We ran hybrid DFT (HSE06) on a substitutional As impurity at the Bi site (AsBi) (site 1 of 2) in monoclinic BaBiO3 (space group C2/m) (dopant: As, 25%) and found that its theoretical maximum gap around the Fermi energy is 1.625 eV and its theoretical energy of the lowest unoccupied state relative to the highest occupied state is 1.625 eV.
We ran DFT (r2SCAN) on ZrCuSiP (space group P4/nmm) (remark: doubtful) and found that its DOS near E_F (about ±0.4 eV) is 0.152 states/eV per atom.